According to PBEsol, BaCa2Mg2In2 in R-3m has an elastic constant C33 of 37.86 GPa, an elastic constant C44 of 19.01 GPa, a Poisson's ratio (Hill average) of 0.207, a longitudinal speed of sound in a polycrystal of 3.893 km/s, a transverse speed of sound in a polycrystal of 2.367 km/s and an elastic Debye temperature of 245.7 K.

At the AM05 level, Cd3Zn2S3Te2 in Cm shows a mean electron mass of 0.10 electron masses.

At the N12 level, the (010) surface of NiCuAl in Cmcm (5.9 Å film) shows a work function of 4.34 eV.

According to SOGGA, a (100) slab of tetragonal SrCu₂Si₂ in I4/mmm (6.2-Å-thick slab) has a work function of 3.84 eV.